Computed values

[LAK on r²SCAN geometries] amorphous-phase InGaZnO4, Ga atom (bonded to 4 O; 3.70 Å from the defect) at an O vacancy (charge +2; the missing O was bonded to 3 In and 1 Ga; nearest metals In at 2.2 Å, Ga at 2.2 Å, In at 2.4 Å, In at 2.9 Å and Zn at 3.5 Å) (remark: such values missed their lab check; a learned potential made the glass): C_Q (e²qQ/h) of ⁷¹Ga = -13.7 MHz